Calculated properties

r2SCAN with spin–orbit coupling gives valence-band holes in monoclinic lithium tantalum oxide Li2TaO3 (C2/m) (remark: The undoped crystal's own electrons and holes change the coefficient by 10 μV/K or more up to 10¹⁸ per cm³ at 600 K and up to 10¹⁹ at 900 K, and the second set's often at heavier doping and lower temperature too. Those values hang on the gap, and on giving electrons and holes the same relaxation time. r2SCAN usually makes a gap too narrow. HSE06 gives these bands a gap of 1.46 eV) a thermoelectric power at 300 K and a carrier density of 1e+18 cm⁻³ of 602 μV/K, a thermoelectric power at 300 K and a carrier density of 1e+19 cm⁻³ of 405 μV/K, a thermoelectric power at 300 K and a carrier density of 1e+20 cm⁻³ of 215 μV/K and a thermoelectric power at 300 K and a carrier density of 1e+21 cm⁻³ of 76 μV/K.
HSE06 with spin–orbit coupling gives valence-band holes in monoclinic AgInS2O8 (C2/m) (remark: The holes are so heavy that they may hop rather than move in bands, which the calculation assumes) a thermoelectric power at 300 K and a carrier density of 1e+18 cm⁻³ of 777 μV/K, a thermoelectric power at 300 K and a carrier density of 1e+19 cm⁻³ of 579 μV/K, a thermoelectric power at 300 K and a carrier density of 1e+20 cm⁻³ of 380 μV/K and a thermoelectric power at 300 K and a carrier density of 1e+21 cm⁻³ of 181 μV/K.
HSE06 with spin–orbit coupling predicts that valence-band holes in rhombohedral Al2CaSb2O7 (R32) has a thermoelectric power at 300 K and a carrier density of 1e+18 cm⁻³ of 576 μV/K, a thermoelectric power at 300 K and a carrier density of 1e+19 cm⁻³ of 379 μV/K, a thermoelectric power at 300 K and a carrier density of 1e+20 cm⁻³ of 192 μV/K and a thermoelectric power at 300 K and a carrier density of 1e+21 cm⁻³ of 66 μV/K.
HSE06 with spin–orbit coupling gives valence-band holes in monoclinic ZrSrGe2O7 (C2) a thermoelectric power at 300 K and a carrier density of 1e+18 cm⁻³ of 672 μV/K, a thermoelectric power at 300 K and a carrier density of 1e+19 cm⁻³ of 475 μV/K, a thermoelectric power at 300 K and a carrier density of 1e+20 cm⁻³ of 282 μV/K and a thermoelectric power at 300 K and a carrier density of 1e+21 cm⁻³ of 124 μV/K.
r2SCAN with spin–orbit coupling gives valence-band holes in orthorhombic strontium tin oxide SrSn2O3 (Pcca) a thermoelectric power at 300 K and a carrier density of 1e+18 cm⁻³ of 649 μV/K, a thermoelectric power at 300 K and a carrier density of 1e+19 cm⁻³ of 452 μV/K, a thermoelectric power at 300 K and a carrier density of 1e+20 cm⁻³ of 265 μV/K and a thermoelectric power at 300 K and a carrier density of 1e+21 cm⁻³ of 110 μV/K.
HSE06 with spin–orbit coupling gives electron carriers in monoclinic NH4BAsO4F (Cc) a thermoelectric power at 300 K and a carrier density of 1e+18 cm⁻³ of -433 μV/K, a thermoelectric power at 300 K and a carrier density of 1e+19 cm⁻³ of -240 μV/K, a thermoelectric power at 300 K and a carrier density of 1e+20 cm⁻³ of -87 μV/K and a thermoelectric power at 300 K and a carrier density of 1e+21 cm⁻³ of -20 μV/K.
HSE06 with spin–orbit coupling gives valence-band holes in tetragonal CdCu2SiSe4 (I-42m) a thermoelectric power at 300 K and a carrier density of 1e+18 cm⁻³ of 518 μV/K, a thermoelectric power at 300 K and a carrier density of 1e+19 cm⁻³ of 324 μV/K, a thermoelectric power at 300 K and a carrier density of 1e+20 cm⁻³ of 154 μV/K and a thermoelectric power at 300 K and a carrier density of 1e+21 cm⁻³ of 63 μV/K.
r2SCAN with spin–orbit coupling gives valence-band holes in monoclinic SbAsTe3 (C2/m) (remark: The undoped crystal's own electrons and holes change the coefficient by 10 μV/K or more up to 10¹⁸ per cm³ at 300 K, up to 10¹⁹ at 600 K and up to 10²⁰ at 900 K, and the second set's often at heavier doping and lower temperature too. Those values, of which some even have their sign reversed, hang on the gap, and on giving electrons and holes the same relaxation time. r2SCAN usually makes a gap too narrow. HSE06 gives these bands a gap of 0.35 eV) a thermoelectric power at 300 K and a carrier density of 1e+18 cm⁻³ of 300 μV/K, a thermoelectric power at 300 K and a carrier density of 1e+19 cm⁻³ of 201 μV/K, a thermoelectric power at 300 K and a carrier density of 1e+20 cm⁻³ of 96 μV/K and a thermoelectric power at 300 K and a carrier density of 1e+21 cm⁻³ of 59 μV/K.
HSE06 with spin–orbit coupling predicts that electron carriers in hexagonal potassium mercury antimonide KHgSb (P63/mmc) has a thermoelectric power at 300 K and a carrier density of 1e+18 cm⁻³ of -311 μV/K, a thermoelectric power at 300 K and a carrier density of 1e+19 cm⁻³ of -135 μV/K and a thermoelectric power at 300 K and a carrier density of 1e+20 cm⁻³ of -41 μV/K.
r2SCAN with spin–orbit coupling gives valence-band holes in monoclinic silicon monotelluride (Cm) (remark: The undoped crystal's own electrons and holes change the coefficient by 10 μV/K or more up to 10¹⁸ per cm³ at 600 K and up to 10¹⁹ at 900 K, and the second set's often at heavier doping and lower temperature too. Those values, of which some even have their sign reversed, hang on the gap, and on giving electrons and holes the same relaxation time. r2SCAN usually makes a gap too narrow. HSE06 gives these bands a gap of 0.92 eV) a thermoelectric power at 300 K and a carrier density of 1e+18 cm⁻³ of 549 μV/K, a thermoelectric power at 300 K and a carrier density of 1e+19 cm⁻³ of 351 μV/K, a thermoelectric power at 300 K and a carrier density of 1e+20 cm⁻³ of 163 μV/K and a thermoelectric power at 300 K and a carrier density of 1e+21 cm⁻³ of 42 μV/K.
r2SCAN with spin–orbit coupling gives valence-band holes in tetragonal beryllium cadmium tin arsenide BeCdSn2As4 (I-4) (remark: The undoped crystal's own electrons and holes change the coefficient by 10 μV/K or more up to 10¹⁸ per cm³ at 600 K and up to 10¹⁹ at 900 K, and the second set's often at heavier doping and lower temperature too. Those values, of which some even have their sign reversed, hang on the gap, and on giving electrons and holes the same relaxation time. r2SCAN usually makes a gap too narrow. HSE06 gives these bands a gap of 0.77 eV) a thermoelectric power at 300 K and a carrier density of 1e+18 cm⁻³ of 363 μV/K, a thermoelectric power at 300 K and a carrier density of 1e+19 cm⁻³ of 211 μV/K, a thermoelectric power at 300 K and a carrier density of 1e+20 cm⁻³ of 100 μV/K and a thermoelectric power at 300 K and a carrier density of 1e+21 cm⁻³ of 40 μV/K.
HSE06 with spin–orbit coupling predicts that valence-band holes in monoclinic Ge2SeS (P21/m) has a thermoelectric power at 300 K and a carrier density of 1e+18 cm⁻³ of 544 μV/K, a thermoelectric power at 300 K and a carrier density of 1e+19 cm⁻³ of 349 μV/K, a thermoelectric power at 300 K and a carrier density of 1e+20 cm⁻³ of 177 μV/K and a thermoelectric power at 300 K and a carrier density of 1e+21 cm⁻³ of 54 μV/K.